Computed values

Formula  Space group  Theory  Result
CsMo$_2$O$_2$(PO$_4$)(P$_2$O$_7$)  P2/c  r2SCAN+U  elastic constant (C11) 22.5 GPa; elastic constant (C12) 9.0 GPa; elastic constant (C13) 19.9 GPa; elastic constant (C22) 85.1 GPa; elastic constant (C23) 31.4 GPa; elastic constant (C33) 93.4 GPa
Pt$_5$As  C2/m  DFT-r2SCAN  unscreened plasma energy of free electrons 3.40 eV; least unscreened plasma energy over polarisations 3.15 eV; lowest plasmon 23.16 eV; plasmonic quality −ε1/ε2 at 633 nm 0.28; sunlight absorbed by an opaque piece 35 %; daylight through a 10 nm film 20 %